Crystal  Symmetry  Case  Theory  Remark  Result
WNi4  I4/m  -  PBEsol + Boltzmann transport  the same calculation in r2SCAN missed its lab check  electron mean free path at 295 K, as ρλ over the phonon-limited resistivity (along a) 4.43 nm; electron mean free path at 295 K, as ρλ over the phonon-limited resistivity (along c) 4.70 nm; current-weighted electron mean free path at 295 K (along a) 5.08 nm; current-weighted electron mean free path at 295 K (along c) 5.25 nm
Si  Fd-3m  Ta on Si's site at the perfect 60° dislocation, Burgers vector 1/2⟨110⟩, line along ⟨110⟩, glide plane (111), core structure: glide set, with a 5/7 ring and its core atoms paired along the line, one defect per 15.4 Å of line  r²SCAN  -  distance from Ta to its nearest atom (in the bulk, charge 0) 2.50 Å; Löwdin charge of Ta (in the bulk, charge 0) 0.65 e; Hirshfeld moment of Ta (in the bulk, charge 0) 0.65 μB; relaxation volume (in the bulk, charge 0) 9.9 Å³
rutile titanium dioxide  -  Mg substituting for Ti complexed with an interstitial H atom (Mg_Ti–Hᵢ), charge 0, spin 1/2, about C1 symmetry, nucleus: O with 1 Mg at 2.09 Å and 2 Ti at 2.09 Å, with the most spin  HSE06  this charge is never the stable one  isotropic ¹⁷O hyperfine coupling a -48.8 MHz; axial ¹⁷O hyperfine coupling b (A∥ = a + 2b) -131 MHz; quadrupole coupling eQVzz/h of ¹⁷O -14.9 MHz; field-gradient asymmetry η 0.22; net spin on the atom (in its Voronoi cell) 0.894 electrons; net s spin on the atom (in its PAW sphere) 0.013 electrons
interstitial nitrogen beneath the stepped Ru(10-15) surface  -  nitrogen overlayer of 9.9 atoms/nm² (10 per cell), most loosely bound atom at its most stable interstitial site within a depth of 2.15 Å, others left adsorbed  rev-vdW-DF2  -  largest displacement of a host atom (in the cell, from all its N atoms together) 0.92 Å; strain energy of the host lattice (in the cell, from all its N atoms together) 4.55 eV